DFT results

| compound | system | functional | calculated band gap [eV] | expt. |
|---|---|---|---|---|
| (110) cubic boron phosphide surface | 16.0 Å thick layer | DFT-PBEsol | 0.3 | bulk BP (F-43m): band gap = 2.0 eV (298 K) |
| (10-10) wurtzite aluminum arsenide surface | 10.4 Å thick layer | hybrid DFT (HSE06) | 2.3 | bulk AlAs (F-43m): band gap = 2.17 eV (indirect, approximate) |